DFT results

When tetragonal strontium disulfide (100) [I4/mcm, no. 140] (S-terminated, with Sr beneath) is calculated with DFT (r2SCAN), the surface energy γ is 0.66 J m-2. When the (001) face of tetragonal potassium tetraoxorhenate(VII) [I4_1/a, no. 88] (terminated by 2 O, with KRe beneath) is calculated with DFT (r2SCAN), the surface energy γ is 0.21 J m-2.